Simulation summary

## InGaNAs (space group #25)
r²SCAN+SOC results
mean density of states in a window of roughly ±0.4 eV centred on EF: 0.140 states/eV per atom

## Ti₆In₂N (space group #164)
SOGGA results
mean density of states in a window of roughly ±0.4 eV centred on EF: 1.151 states/eV per atom

## Hf₃Si (space group #139), neutral Hf vacancy (V_Hf) (site 2 of 2), supercell size: 36 atoms
HSE06 hybrid DFT results
mean density of states in a window of roughly ±0.4 eV centred on EF: 0.582 states/eV per atom

## Nb₂Pd₉Bi (space group #123), neutral Pd-on-Nb antisite defect (Pd_Nb), supercell size: 24 atoms
r²SCAN+SOC results
mean density of states in a window of roughly ±0.4 eV centred on EF: 0.488 states/eV per atom

## antiperovskite Co₃PdN, substitutional In on the Pd site (In_Pd), 1 in every 8 substituted
HSEsol results
mean density of states in a window of roughly ±0.4 eV centred on EF: 0.229 states/eV per atom
near-EF spin polarization: -59.81 %
total magnetization of the cell: 45.12 Bohr magnetons
largest local spin magnetic moment μ_spin: 2.041 Bohr magnetons

## orthorhombic nickel germanide (space group #62)
DFT (PBEsol) results
mean density of states in a window of roughly ±0.4 eV centred on EF: 0.310 states/eV per atom

## Ca₅Cu₂In (space group #69), substitutional Mg on the In site (Mg_In), 1 in every 4 substituted
DFT (PBEsol) results
mean density of states in a window of roughly ±0.4 eV centred on EF: 0.707 states/eV per atom

## UIrSi₃ (space group #107), substitutional Pt on the Ir site (Pt_Ir), 1 in every 5 substituted
OFR2 results
mean density of states in a window of roughly ±0.4 eV centred on EF: 0.783 states/eV per atom
near-EF spin polarization: 55.41 %
total magnetization of the cell: 12.41 Bohr magnetons
largest local spin magnetic moment μ_spin: 2.265 Bohr magnetons

## Ba2FeNbO6 (space group P4/mmm), Ti substituting for Nb, 1 in 4
HSE06 hybrid DFT results
remark: not the ground state
mean density of states in a window of roughly ±0.4 eV centred on EF: 0.032 states/eV per atom
near-EF spin polarization: 99.93 %
total magnetization of the cell: 19 Bohr magnetons
largest local spin magnetic moment μ_spin: 4.054 Bohr magnetons

## RhPdNiAl (space group #216)
DFT (PBEsol) results
mean density of states in a window of roughly ±0.4 eV centred on EF: 1.171 states/eV per atom
near-EF spin polarization: -42.87 %
largest local spin magnetic moment μ_spin: 0.588 Bohr magnetons

## AgIn₆Au₅Sn₃ (space group #1)
r2SCAN meta-GGA results
mean density of states in a window of roughly ±0.4 eV centred on EF: 0.323 states/eV per atom

## La₂Ir₃CoSi₄ (space group #115), neutral Si vacancy (V_Si) (next to 2 Co, 2 Ir and 1 Si), supercell size: 30 atoms
DFT (PBEsol) results
mean density of states in a window of roughly ±0.4 eV centred on EF: 0.518 states/eV per atom